We ran r²SCAN on Ga$_{2}$S$_{2}$Se (Cc) and found that its peak electromechanical coupling k² of the shear thickness mode is 1.7 %, its highest e$_{31}$,f under substrate clamping is 0.27 C/m2 and its (e$_{31}$,f²/ε)_max is 0.71 GPa. We ran r²SCAN on Al$_{4}$BaS$_{7}$ (Pmn2$_{1}$) and found that its peak electromechanical coupling k² of the shear thickness mode is 2.1 %, its highest e$_{31}$,f under substrate clamping is 0.34 C/m2 and its (e$_{31}$,f²/ε)_max is 1.0 GPa. We ran r2SCAN+U and HSE06 on Cr$_{2}$Ge$_{4}$MgO$_{12}$ (C2) and found that its peak electromechanical coupling k² of the shear thickness mode is 3.7 %, its highest e$_{31}$,f under substrate clamping is 0.57 C/m2 and its (e$_{31}$,f²/ε)_max is 4.4 GPa. When half-Heusler BiDyNi is calculated with r²SCAN, the peak electromechanical coupling k² of the shear thickness mode is 0.4 %, the highest e$_{31}$,f under substrate clamping is 0.25 C/m2 and the (e$_{31}$,f²/ε)_max is 0.31 GPa. We ran r²SCAN on AlCu$_{2}$GaSe$_{4}$ (I$\bar{4}$2m) and found that its peak electromechanical coupling k² of the shear thickness mode is 0.0 %, its highest e$_{31}$,f under substrate clamping is 0.03 C/m2 and its (e$_{31}$,f²/ε)_max is 0.01 GPa. When melilite-type Eu$_{2}$MnO$_{7}$Si$_{2}$ is calculated with PBEsol+U, the peak electromechanical coupling k² of the shear thickness mode is 0.2 %, the highest e$_{31}$,f under substrate clamping is 0.14 C/m2 and the (e$_{31}$,f²/ε)_max is 0.26 GPa. When CuF$_{5}$Ru (Imm2) is calculated with PBEsol+U, the peak electromechanical coupling k² of the shear thickness mode is 0.0 %, the highest e$_{31}$,f under substrate clamping is 0.00 C/m2 and the (e$_{31}$,f²/ε)_max is 0 GPa. When AgFeO$_{6}$Se$_{2}$ (Pna2$_{1}$) is calculated with r2SCAN+U and HSE06, the peak electromechanical coupling k² of the shear thickness mode is 0.6 %, the highest e$_{31}$,f under substrate clamping is 0.14 C/m2 and the (e$_{31}$,f²/ε)_max is 0.19 GPa. We ran r²SCAN on Be$_{4}$H$_{2}$O$_{9}$Si$_{2}$ (Cmc2$_{1}$) and found that its peak electromechanical coupling k² of the shear thickness mode is 0.5 %, its highest e$_{31}$,f under substrate clamping is 0.29 C/m2 and its (e$_{31}$,f²/ε)_max is 1.7 GPa. We ran r²SCAN on orthorhombic ZnSnN2 (Pna21) and found that its peak electromechanical coupling k² of the shear thickness mode is 3.6 %, its highest e$_{31}$,f under substrate clamping is 0.80 C/m2 and its (e$_{31}$,f²/ε)_max is 5.3 GPa. We ran r²SCAN on O$_{6}$Ti$_{2}$Zr (P1) and found that its peak electromechanical coupling k² of the shear thickness mode is 0.5 %, its highest e$_{31}$,f under substrate clamping is 0.59 C/m2 and its (e$_{31}$,f²/ε)_max is 0.68 GPa. We ran r2SCAN+rVV10 and r2SCAN on silver aluminum telluride (Pmn2$_{1}$) and found that its peak electromechanical coupling k² of the shear thickness mode is 0.7 %, its highest e$_{31}$,f under substrate clamping is 0.11 C/m2 and its (e$_{31}$,f²/ε)_max is 0.14 GPa. We ran r²SCAN on AlCa$_{2}$GaO$_{5}$ (Ima2) and found that its peak electromechanical coupling k² of the shear thickness mode is 3.7 %, its highest e$_{31}$,f under substrate clamping is 0.89 C/m2 and its (e$_{31}$,f²/ε)_max is 6.1 GPa. When GdPtSb (F-43m) is calculated with r2SCAN and HSE06, the peak electromechanical coupling k² of the shear thickness mode is 1.3 %, the highest e$_{31}$,f under substrate clamping is 0.37 C/m2 and the (e$_{31}$,f²/ε)_max is 0.87 GPa. When 3R β-copper(I) thiocyanate is calculated with r²SCAN, the peak electromechanical coupling k² of the shear thickness mode is 0.4 %, the highest e$_{31}$,f under substrate clamping is 0.08 C/m2 and the (e$_{31}$,f²/ε)_max is 0.1 GPa. When BaSr2CaSb2O (I4mm) is calculated with r2SCAN+rVV10 and r2SCAN, the peak electromechanical coupling k² of the shear thickness mode is 10.9 %, the highest e$_{31}$,f under substrate clamping is 0.74 C/m2 and the (e$_{31}$,f²/ε)_max is 3.5 GPa. We ran r²SCAN on gallium niobate (Pnc2) and found that its peak electromechanical coupling k² of the shear thickness mode is 14.7 %, its highest e$_{31}$,f under substrate clamping is 2.02 C/m2 and its (e$_{31}$,f²/ε)_max is 17.1 GPa. We ran r2SCAN and HSE06 on Mn$_{4}$N$_{12}$OP$_{6}$ (I$\bar{4}$3m) and found that its peak electromechanical coupling k² of the shear thickness mode is 0.4 %, its highest e$_{31}$,f under substrate clamping is 0.16 C/m2 and its (e$_{31}$,f²/ε)_max is 0.35 GPa. We ran r²SCAN on CdCu$_{2}$GeSSe$_{3}$ (Cm) and found that its peak electromechanical coupling k² of the shear thickness mode is 0.6 %, its highest e$_{31}$,f under substrate clamping is 0.15 C/m2 and its (e$_{31}$,f²/ε)_max is 0.2 GPa. We ran r2SCAN+U and HSE06 on Fe$_{3}$O$_{14}$SbSi$_{2}$Sr$_{3}$ (P321) and found that its peak electromechanical coupling k² of the shear thickness mode is 8.5 %, its highest e$_{31}$,f under substrate clamping is 0.84 C/m2 and its (e$_{31}$,f²/ε)_max is 6.1 GPa. We ran r²SCAN on Al$_{2}$SSi (I$\bar{4}$2d) and found that its peak electromechanical coupling k² of the shear thickness mode is 0.7 %, its highest e$_{31}$,f under substrate clamping is 0.18 C/m2 and its (e$_{31}$,f²/ε)_max is 0.3 GPa. We ran r2SCAN and HSE06 on Cr$_{2}$MnS$_{2}$Se$_{2}$ (F$\bar{4}$3m) and found that its peak electromechanical coupling k² of the shear thickness mode is 0.0 %, its highest e$_{31}$,f under substrate clamping is 0.02 C/m2 and its (e$_{31}$,f²/ε)_max is 0 GPa. We ran r2SCAN+rVV10 and r2SCAN on cadmium telluromolybdate (P$\bar{4}$2$_{1}$m) and found that its peak electromechanical coupling k² of the shear thickness mode is 8.7 %, its highest e$_{31}$,f under substrate clamping is 0.86 C/m2 and its (e$_{31}$,f²/ε)_max is 3.5 GPa. When CdMgSe$_{4}$Zn$_{2}$ (I$\bar{4}$2m) is calculated with r2SCAN+rVV10 and r2SCAN, the peak electromechanical coupling k² of the shear thickness mode is 1.3 %, the highest e$_{31}$,f under substrate clamping is 0.18 C/m2 and the (e$_{31}$,f²/ε)_max is 0.4 GPa. We ran r2SCAN+rVV10 and r2SCAN on CuTe$_{2}$Y (P3m1) and found that its peak electromechanical coupling k² of the shear thickness mode is 0.9 %, its highest e$_{31}$,f under substrate clamping is 0.14 C/m2 and its (e$_{31}$,f²/ε)_max is 0.14 GPa. We ran r2SCAN+rVV10 and r2SCAN on In2AsP (P-4m2) and found that its peak electromechanical coupling k² of the shear thickness mode is 0.0 %, its highest e$_{31}$,f under substrate clamping is 0.03 C/m2 and its (e$_{31}$,f²/ε)_max is 0 GPa. We ran r²SCAN on hexagonal gallium nitride and found that its peak electromechanical coupling k² of the shear thickness mode is 1.9 %, its highest e$_{31}$,f under substrate clamping is 0.60 C/m2 and its (e$_{31}$,f²/ε)_max is 3.7 GPa. We ran r²SCAN on orthorhombic zinc germanium nitride and found that its peak electromechanical coupling k² of the shear thickness mode is 1.8 %, its highest e$_{31}$,f under substrate clamping is 0.59 C/m2 and its (e$_{31}$,f²/ε)_max is 3.6 GPa. When AlO$_{5}$ScSr$_{2}$ (Ima2) is calculated with r²SCAN, the peak electromechanical coupling k² of the shear thickness mode is 3.5 %, the highest e$_{31}$,f under substrate clamping is 0.77 C/m2 and the (e$_{31}$,f²/ε)_max is 2.9 GPa. We ran r2SCAN+rVV10 and r2SCAN on Cd2SeS (P3m1) and found that its peak electromechanical coupling k² of the shear thickness mode is 5.0 %, its highest e$_{31}$,f under substrate clamping is 0.42 C/m2 and its (e$_{31}$,f²/ε)_max is 2.1 GPa. We ran r2SCAN+U and HSE06 on nickel aluminate (P4$_{1}$22) and found that its peak electromechanical coupling k² of the shear thickness mode is 0.0 %, its highest e$_{31}$,f under substrate clamping is 0.03 C/m2 and its (e$_{31}$,f²/ε)_max is 0 GPa. We ran r2SCAN+U and HSE06 on B$_{2}$CaFe$_{2}$O$_{7}$ (R32) and found that its peak electromechanical coupling k² of the shear thickness mode is 4.4 %, its highest e$_{31}$,f under substrate clamping is 0.48 C/m2 and its (e$_{31}$,f²/ε)_max is 4.1 GPa.